Calculated properties

Within r²SCAN, CrRu3Pt2 (space group Pm) (remark: doubtful) is found to have a CrRu5–CrPt5 mixing energy (P-62m endmembers as reference) of 19.08 meV per atom.